CaCu3PdZn2 [Fmm2], +0.8% equibiaxial strain in (001) by vdW-DF (remark: doubtful) → average DOS within approximately ±0.2 eV of the Fermi level 0.356 states/eV per atom
Ir2GeB2 [I4/mmm] by LDA → average DOS within approximately ±0.2 eV of the Fermi level 0.367 states/eV per atom
TaCu [P4/nmm] by WC → average DOS within approximately ±0.2 eV of the Fermi level 0.769 states/eV per atom, mean Fermi speed 4.515 10⁵ m/s
U2Nb [I4/mmm] by r²SCAN+SOC → average DOS within approximately ±0.2 eV of the Fermi level 2.235 states/eV per atom, mean Fermi speed 2.011 10⁵ m/s
Sr4CaZn [P4/mmm], -3.6% equibiaxial strain in (001) by WC → average DOS within approximately ±0.2 eV of the Fermi level 1.112 states/eV per atom
PtS (platinum(II) sulfide) [F-43m] by SOGGA → average DOS within approximately ±0.2 eV of the Fermi level 0.866 states/eV per atom, mean Fermi speed 6.167 10⁵ m/s, energy difference ΔE with respect to the P42/mmc phase 462.0 meV per atom
Cu3AsS4 [P-43m], -1.6% equibiaxial strain in (001) by BEEF-vdW → average DOS within approximately ±0.2 eV of the Fermi level 0.393 states/eV per atom, total energy per atom referenced to zero strain 2.415 meV per atom, mean in-plane stress σ∥ (positive = tensile) -1.225 GPa
CoPt2Al2 [Imm2] by r²SCAN → average DOS within approximately ±0.2 eV of the Fermi level 0.564 states/eV per atom
MgV2B6 [P6/mmm] by HSE03 → average DOS within approximately ±0.2 eV of the Fermi level 0.218 states/eV per atom
Ni2Cu2Al3 [I4mm] by r²SCAN+rVV10 → average DOS within approximately ±0.2 eV of the Fermi level 0.329 states/eV per atom
Fe2Ni3Cu [P4/mmm], +1.5% equibiaxial strain in (110) by r²SCAN → average DOS within approximately ±0.2 eV of the Fermi level 0.620 states/eV per atom, spin polarization around the Fermi energy -56.69 %, maximum spin magnetic moment on a single atom 2.878 μB
Fe4CoPdAu2 [I4/mmm] by TASK → average DOS within approximately ±0.2 eV of the Fermi level 0.737 states/eV per atom, spin polarization around the Fermi energy -72.48 %, maximum spin magnetic moment on a single atom 3.182 μB
ordered Mg0.5Cd0.5Ag [P4/mmm] by WC → average DOS within approximately ±0.2 eV of the Fermi level 0.275 states/eV per atom
LaZrPt2Ge2 [P-3m1] by vdW-DF2 → average DOS within approximately ±0.2 eV of the Fermi level 0.580 states/eV per atom
Nb4W2Ta3 [P-3m1], on the lattice of Nb4W2Mo3 by GGA-PBEsol (remark: doubtful) → average DOS within approximately ±0.2 eV of the Fermi level 0.926 states/eV per atom
Li2LaNi [Cmcm] by r²SCAN → average DOS within approximately ±0.2 eV of the Fermi level 0.596 states/eV per atom
WReSeS3, free-standing 2D crystal, uniaxial strain of -1% parallel to the shortest primitive vector by GGA-PBEsol → average DOS within approximately ±0.2 eV of the Fermi level 0.415 states/eV per atom, total energy per atom referenced to zero strain 1.126 meV per atom, in-plane uniaxial stress (+ tensile, − compressive) -1.156 N/m
IrSn2 [Fm-3m] by LDA (VWN) → average DOS within approximately ±0.2 eV of the Fermi level 0.465 states/eV per atom, mean Fermi speed 7.220 10⁵ m/s
PbO2 (lead dioxide) [C2/m] by PBEsol+D3 → average DOS within approximately ±0.2 eV of the Fermi level 0.136 states/eV per atom
Mo2RhNi [Pmmn], +0.75% equibiaxial strain in (001) by GGA-PBEsol → average DOS within approximately ±0.2 eV of the Fermi level 0.684 states/eV per atom, total energy per atom referenced to zero strain 2.338 meV per atom, mean in-plane stress σ∥ (positive = tensile) 3.748 GPa
Zr2CoNi3Ge3 [Amm2], -1% biaxial strain in the (001) plane by HSE → average DOS within approximately ±0.2 eV of the Fermi level 0.412 states/eV per atom, total energy per atom referenced to zero strain 3.248 meV per atom, mean in-plane stress σ∥ (positive = tensile) -3.791 GPa
CrMoO6 [P4/mmm] by LAK → average DOS within approximately ±0.2 eV of the Fermi level 0.446 states/eV per atom
Y5AuIn4 [P4/mmm] by TPSS → average DOS within approximately ±0.2 eV of the Fermi level 0.717 states/eV per atom
Ir3Al3Si [R-3m], constrained to the Co3Al3Si lattice by PBEsol+SOC → average DOS within approximately ±0.2 eV of the Fermi level 0.355 states/eV per atom